Simulation summary

Task: estimate the SCAN result for monoclinic Sc$_3$InN$_4$ [P2$_1$/m, no. 11] (uniaxial strain ε = +0.75% along [100]).
Answer: calculated min. direct gap 1.297 eV

Task: estimate the PBE result for Cu3SbSe4 [R3m] (at 3 GPa).
Answer: volume change -4.649 %

Q: What does PBEsol give for cubic BaCl$_2$?
A: The cell length a is 7.266 Å, the calculated density is 3.605 g/cm³ and the average nearest-neighbor distance is 3.146 Å.
Measurements on it find a = 7.311 Å (fluorite). Measurements on BaCl2 (α, monoclinic) find a density of 3.856 g/cm³ (297 K).

Q: What does PET-OMAD-S (machine-learned potential) give for orthorhombic Pb$_2$HfSnO$_6$ [Pmm2, no. 25] (ε = +1.6% along [100], all other strain components zero)?
A: The energy relative to the unstrained structure is 2.637 meV/atom and the uniaxial stress σ (positive in tension) is 3.744 GPa.